First-principles data

At the r2SCAN level, an In atom occupying a Ge lattice site in tetragonal Ge1 S1 Y1 [I4/mmm, tetragonal] (1 in 10) shows an average DOS within approximately ±0.4 eV of the Fermi level of 0.331 states/eV per atom. At the WC level, tetragonal Hf1 Ni6 Sb1 [P4/mmm, tetragonal] shows an average DOS within approximately ±0.4 eV of the Fermi level of 0.542 states/eV per atom. At the r2SCAN+D3(BJ) level, a Sb atom occupying a Mo lattice site (site 3 of 3) in monoclinic Mo3 S5 Se3 Ti1 [Cm, monoclinic] (1 in 6) shows an average DOS within approximately ±0.4 eV of the Fermi level of 0.278 states/eV per atom. At the BEEF-vdW level, In substituting for Ga in Ir3Ga2Al [P4/mmm] (1 in 8) (remark: doubtful: the average over energy may be far from the value at the Fermi level itself, and can even change the other way) shows an average DOS within approximately ±0.4 eV of the Fermi level of 0.296 states/eV per atom. According to PBEsol, a neutral Si vacancy defect (site 1 of 7) in monoclinic Ge1 Si7 Ta1 Ti7 [Pm, monoclinic] (32-atom cell) has an average DOS within approximately ±0.4 eV of the Fermi level of 0.659 states/eV per atom. At the HSE06 level, cubic Ba6 N1 Na16 [Im-3m, cubic] shows an average DOS within approximately ±0.4 eV of the Fermi level of 0.664 states/eV per atom. At the PBEsol level, a neutral Ta vacancy defect in rhombohedral C3 Nb1 Ta1 Ti2 [R3m, rhombohedral] (28-atom cell) shows an average DOS within approximately ±0.4 eV of the Fermi level of 0.498 states/eV per atom. At the HSE03 level, a Nb atom occupying a Co lattice site in CsCl-type CoSi (12.5% Nb) shows an average DOS within approximately ±0.4 eV of the Fermi level of 0.282 states/eV per atom and a spin polarization near the Fermi level of 11.02 %. According to HSE06, an Y atom occupying a Gd lattice site in cubic Laves phase GdNi2 (1 in 8) has an average DOS within approximately ±0.4 eV of the Fermi level of 0.453 states/eV per atom, a spin polarization near the Fermi level of 43.58 %, a net magnetic moment of the simulation cell (spin only) of 48.84 μ_B and a highest spin moment of any atom of 7.433 μ_B. According to r2SCAN, Zn substituting for Si in FeAl3Si2 [Pbcn] (1 in 8) (remark: doubtful: the average over energy may be far from the value at the Fermi level itself, and can even change the other way) has an average DOS within approximately ±0.4 eV of the Fermi level of 0.261 states/eV per atom. At the LDA level, a neutral Ta-on-As antisite (next to 4 As, 4 Ta and 1 V) in tetragonal As2 Si2 Ta1 V1 [P4mm, tetragonal] (24-atom cell) shows an average DOS within approximately ±0.4 eV of the Fermi level of 0.369 states/eV per atom. According to LAK, a Cd atom occupying an Al lattice site in MgCu2-type ScAl2 (1 in 16) has an average DOS within approximately ±0.4 eV of the Fermi level of 0.519 states/eV per atom.